When Mg incorporated on the Sc sublattice (MgSc) in YScO₃ (P6₃cm) is calculated with r2SCAN with HSE06 band edges, the full width at half maximum of the emission band at 300 K for electron capture at charge 0 is 0.68 eV. When Pb incorporated on the In sublattice (PbIn) in ZnInGaO₄ (R3m) (at the defect's most favorable μ limit) is calculated with r2SCAN with HSE06 band edges, the energy of formation for net charge +1 with the electron chemical potential at the VBM is -1.38 eV and the energy of formation for net charge -1 with the electron chemical potential at the VBM is 3.86 eV.